Calculated properties

formula; system; theory; remark; infrared intensity lost (per cell, as that of one line of the same height) [km/mol]
amorphous SiO2 surface carrying 4.1 × 10¹⁴ OH/cm²; "loss peak (mostly the O-H stretch of OH bonded to Hf; the lower in wavenumber of 2 such) in the infrared difference spectrum (after less before, reacting groups only, field normal to the surface, 20 cm-1 line width) of the step O-H* + O-Hf(OH)3* → (O)2Hf(OH)2* + H2O (earlier: HfCl4 binds at O-H and loses Cl as HCl, then H2O replaces the grafted group's Cl with OH, releasing HCl (three times)), 1.5 nm² surface cell"; r²SCAN+rVV10; "not checked against measurements; one small patch, and a learned potential made the glass; the product may have lower forms"; 41